- α-molybdenum monoboride, (100) biaxial strain, ε = -0.8%: GGA-PBEsol density of states within about 0.2 eV of the Fermi level 0.329 states/eV per atom, energy relative to the unstrained cell 2.657 meV/atom, mean in-plane stress, positive in tension -5.248 GPa